Computed values

Formula & Symmetry & Case & Functional & Remark & Highest optical phonon frequency at Γ [cm-1] \\
\hline
ReCo2Ge & Fm-3m, No. 225 & - & SevenNet-l3i5 (machine-learned potential) & without LO-TO splitting & 208 \\
Mo15Sn2Se19 & R-3c, No. 167 & -1% (0001) biaxial strain & GGA-PBEsol & without LO-TO splitting & 316 \\
Cd2Zn2S3Te & R3m, No. 160 & - & SevenNet-l3i5 (machine-learned potential) & without LO-TO splitting & 309 \\
Ti3IrN & Pm-3m & - & GGA-PBEsol & without LO-TO splitting & 694 \\